Simulation summary

TlHg3TbBa3 [P4mm] was studied in a learned potential, quasi-harmonic to first order, on a structure that the potential relaxed and DFT didn't, where its coefficient of linear thermal expansion parallel to c at 300 K (machine learning force field) equals 16.6 ppm/°C.
Within r²SCAN, of the electrons alone, at long wavelengths, LiSrIBr2 [P63/mmc] is found to have a refractive index of 1.760 and a birefringence Δn of 0.033.
BeMgCaN2 [C2/m] was studied in r2SCAN, where its magnetic moment equals 0.00 μB/atom.
LuNaKF5 [C2221] was studied in r2SCAN, where its optical permittivity ε_opt equals 2.07.
Within linear response in PBEsol, Ti2MoHg [Fm-3m] is found to have an electron-phonon coupling constant λ of 0.35.
Pb5SiO12P2 [P21/m] was studied in r²SCAN+rVV10, where its pressure coefficient of the mean refractive index equals 12.02 10⁻³ per GPa, its maximum stress-optic constant C equals 7.5 per TPa, its maximum acousto-optical figure of merit n⁶p²/(ρv³) for longitudinal sound waves equals 11.72 10⁻¹⁵ s³/kg and its maximum Brillouin figure of merit n⁷p²/(ρv) equals 215 10⁻⁹ m² s/kg.
KSn2 [P63/mmc] was studied in r2SCAN, where its magnetic moment equals 0.00 μB/atom.
Within r2SCAN, Sn4La12C3 [Im-3m] is found to have a magnetic moment of 0.07 μB/atom.
OsSr2H6 [Fm-3m] was studied in r2SCAN, where its heat of formation equals -0.69 eV/atom.
SnInBr3 [Cmcm] was studied in r²SCAN+rVV10, where its crystallographic density Dx equals 4.81 g cm⁻³, its energy relative to competing phases equals 30 meV per atom and its atomisation energy per atom equals 2.89 eV/atom.
Within HSE06, ZnTl2F4 [I4/mmm] is found to have a theoretical direct band gap of 4.79 eV.
Within r²SCANh, KSeO2F [Pc] is found to have a theoretical direct band gap of 3.98 eV and a crystallographic density Dx of 3.23 g cm⁻³.
Cs2S2O5 [P21/m] was studied in the Bethe-Salpeter equation (on r²SCAN's bands), where its lowest singlet exciton binding energy from the Bethe–Salpeter equation equals 1.801 eV, its energy of the first bright exciton relative to the lowest singlet exciton equals 59 meV, its E(first non-dark singlet) − E(S1) equals 59 meV, its total oscillator strength per unit volume of the lowest-energy bright exciton equals 1.05 per nm³, its polarization-maximized oscillator strength of the lowest bright excitonic transition equals 3.2 per nm³ and its exciton singlet–triplet splitting equals 1527.9 meV.
ordered Ba0.5Ca0.5I2 [P2/c] was studied in HSE06, where its theoretical direct band gap equals 4.79 eV.
Within r2SCAN, CdZnGe2O6 [R3] is found to have a volume of 10.6 Å^3/atom.
CsTl(NO3)2 [P-6m2] was studied in HSE06, where its theoretical direct band gap equals 4.53 eV.